Computed values

| Compound | Symmetry | Case | Functional | Result |
|---|---|---|---|---|
| monoclinic MgCdZn$_4$Te$_6$ | Cm | - | GGA-PBEsol | E$_f$ -0.46 eV/atom |
| trigonal WSn$_4$S$_8$Se$_2$ | P3m1 | - | rev-vdW-DF2 | E$_f$ -0.44 eV/atom |
| rhombohedral ZnGaAsS | R3m | - | PET-MAD-S 1.6 (machine-learned potential) | mean atomic volume 21.4 A^3/atom |
| Y2WMoSi2C | Cm | -2% uniaxial strain along [001] | r²SCAN | lattice constant a 10.98 Å; unit-cell edge length b 3.874 Å; c lattice constant 6.989 Å; D$_{calc}$ 7.153 g/cm^3; average nearest-neighbor distance ⟨d$_{NN}$⟩ 2.308 Å; minimum first-shell coordination distance d$_{min}$ of C 1.995 Å |